Simulation summary

When OsSi [Pm-3m] (0.2 at.% excess Os) is calculated with RPBE + dilute-defect thermodynamics (remark: the same calculation in r2SCAN missed its lab check on diffusion in compounds; uses lower magnetic states in which it wasn't relaxed), the total effective activation energy Q for diffusion by the Os antisite/vacancy defect pair at 300 °C, sum of formation and migration terms is 3.16 eV.